Simulation summary

HSE06 predicts that the O_{C}–C_{Si} complex in 4H-SiC (4H polytype, charge +1, spin 1/2, on the hexagonal site of C and the quasi-cubic site of Si, about Cs symmetry, nucleus: Si with 4 C at 1.88 to 1.93 Å, 3.04 Å from the atom with the most spin, mean of 2 alike) (remark: the isotropic part lacks core polarization) has a smallest-magnitude principal value of the ²⁹Si hyperfine tensor of -21.4 MHz, a ²⁹Si principal hyperfine coupling constant (intermediate in magnitude) of -22.3 MHz and a silicon-29 hyperfine interaction along the principal axis of strongest coupling of -28.0 MHz.